First-principles data

## the aqueous cleavage of the Si-F bond of SiF3-F by HO2⁻ (keeping its O-O bond), 3 further explicit waters, etchant at 1 mol/L, associative path
PBE0-D3(BJ)/SMD//B3LYP-D4 results
remark: this method missed its lab check
Gibbs energy of the fourth transition state relative to the separated reactants (Si-F breaks and 3 H transfers, 25 °C): -27.1 kJ/mol
Gibbs free energy change from the separated reactants to the product complex at 25 °C: -59.1 kJ/mol

## In-Ga-Zn oxide (amorphous, 1:1:2 metal atomic ratio), Zn atom (bonded to 5 O; 3.70 Å from the defect) at an O vacancy holding one H (charge -1; as H on metal; the missing O was bonded to 1 In and 2 Zn; nearest metals Zn at 1.6 Å, Zn at 1.9 Å, In at 2.0 Å, Zn at 3.0 Å and Zn at 3.1 Å)
r²SCAN results
remark: such values missed their lab check; a learned potential made the glass; it may ionize in a larger cell; metals trap two of the electrons, and in HSE06 such forms are almost never as stable as charge +1
⁶⁷Zn quadrupolar coupling constant C_Q: -32.9 MHz
EFG asymmetry parameter η: 0.76

## non-crystalline SrTiO3, reaction Ti-O + H2O → Ti-OH + H-O of one molecule with one Ti-O bond, at one 1.76 Å bond of the attacked TiO5 unit, selected for low transition-state energy, the leaving O bound to 1 Ti and 2 Sr at 96° and 141° from the bond
r2SCAN+rVV10 results
remark: a learned potential made the glass; other bonds change too
ZPE correction to the energy of the unreacted molecule next to the bond (relative to the free gas and bare glass): 0.10 eV

## the product complex of the gas-phase ligand exchange GaF3 + Zn(C2H5)2 → Ga(C2H5)F2 + Zn(C2H5)F, singlet
ωB97M-V//ωB97X-D3(BJ) results
remark: not checked against measurements
ΔH_298 with respect to the isolated reactants: -220.9 kJ/mol

## cubic Cu (Fm-3m), B-O pair (interstitial B and interstitial O), supercell size: 108 sites
PBEsol on rescaled r2SCAN geometries results
remark: not checked against measurements; the lone B has another site of nearly the same energy
binding energy of the lowest-energy configuration found (positive = attractive): 0.247 eV

## pristine Mo(110), ordered monolayer of the thiol C10H5F17S (R-SH → RS* + ½ H2, R = 1H,1H,2H,2H-perfluorodecyl), packing density 2.86 molecules/nm², 1 per supercell
rev-vdW-DF2 results
remark: this kind of calculation missed its lab check; such changes were mostly too negative
work function shift relative to the uncoated surface: -0.16 eV

## single adatom of Cu at a step of type A (square microfacet) on Co(0001)
RPBE results
closest Co contact distance at the base of the step: 2.47 Å
Bader charge at the step's foot: -0.05 e
size of the Hirshfeld local spin moment at the step foot: 0.08 μ_B

## hexagonal LaRh3Si2 (P6/mmm)
r²SCAN results
remark: not checked against measurements; the lattice has imaginary phonons at 295 K in one or more functionals
A_FS (sum of spin-up and spin-down): 17.2 Å⁻²
mean Fermi velocity v_F: 8.28 ×10⁵ m/s
N(E_F): 0.231 states/(eV atom)

## [Cu(C2H3O2)2(H2O)3] species in an aqueous medium, square pyramidal, doublet, ligand bound by 2 carboxyl O; ligand, in any protonation state: acetate
ωB97M-V/SMD//B3LYP-D4 with no outer waters results
ligand carboxyl O–Cu Wiberg bond order: 0.23
minimum copper–water Wiberg bond index: 0.06
largest Cu–water Wiberg bond order: 0.18

## cleavage of the SnBr2–O bond in gas-phase SnOBr2
CCSD(T)//ωB97X-D3(BJ) results
remark: not checked against measurements
0 K bond dissociation energy: 2.50 eV

## free-standing brookite TiO2(100) slab with 6 cation layers, each surface loses 1 O per 28 Å² cell and gains 2 Cl per O lost, hkl referred to a 9.2 × 5.4 × 5.1 Å cell
r2SCAN+rVV10 results
remark: not checked against measurements
ECoN in cation layer 1 from the surface (mean of both sides): 5.1
ECoN in cation layer 2 from the surface (mean of both sides): 5.9
ECoN in cation layer 3 from the surface (mean of both sides): 5.8

## Al(111) under 3% of biaxial compression
PBEsol results
WF: 4.1 eV

## amorphous InGaZnO4 generated with a cooling rate of 270 K/ps, O atom (bonded to 2 In and 1 Ga; to 2 In, 1 Ga and 1 Zn without the defect; 2.37 Å from the defect) at interstitial H (charge -1; as H on metal; nearest metals Zn at 1.6 Å, In at 1.8 Å, Ga at 2.5 Å, Zn at 3.0 Å and In at 3.2 Å)
LAK on r2SCAN geometries results
remark: such values missed their lab check; a learned potential made the glass; usually not the lowest form at this charge
¹⁷O quadrupolar coupling constant C_Q: 5.44 MHz

## α-Al2O3 (R-3c), complex of an O-site vacancy and a H interstitial (V_O–H_i), charge +1, atom: O with 4 Al at 1.87 to 1.96 Å, 2.5 Å from the defect
HSE06 ΔSCF on r2SCAN geometries results
remark: such values missed their lab check; the H fills the vacancy
O 1s BE shift vs. pristine crystal: 0.60 eV

## polar Pca2₁ HfO2 containing Lu on 6.25% of cation sites together with compensating O-site vacancies on 1.56% of O sites, (001) film, 0% biaxial strain, one Hf30Lu2O63 SQS
PBEsol results
remark: not checked against measurements
unit-cell dimension a: 5.236 Å
unit-cell parameter b: 5.028 Å
unit-cell edge c: 5.066 Å

## 4H-SiC, complex of Mg at the Si position and Mg at the Si position (Mg_Si–Mg_Si), 4H polytype, charge -1, C1 but nearly Cs symmetry, local vibrational mode: the 2nd highest of 3, mostly of atoms other than the defect's Mg, in a phonon gap
r²SCAN results
remark: its lab check passed, but had no case like this; the ground state's spin is unsure; a nearby empty level may soften the modes too much
harmonic vibrational frequency: 695 cm⁻¹
harmonic mode frequency ω (defect Mg as ²⁶Mg instead of ²⁴Mg): 694 cm⁻¹
harmonic wavenumber for ¹²C → ¹³C isotopic substitution at a site 2.09 Å from the Mg atom of the defect: 679 cm⁻¹